LaScPd2In2 (P-3m1) was studied in PET-OMAD-S (machine-learned potential), where its elastic stiffness c44 equals 12.41 GPa, its maximum phonon frequency at Γ (simulation cell) equals 190.7 1/cm, its Hill-averaged Poisson ratio equals 0.415, its longitudinal sound velocity v_l (polycrystalline) equals 3.459 km/s, its shear sound speed (polycrystalline) equals 1.318 km/s and its Θ_D (elastic) equals 159.8 K.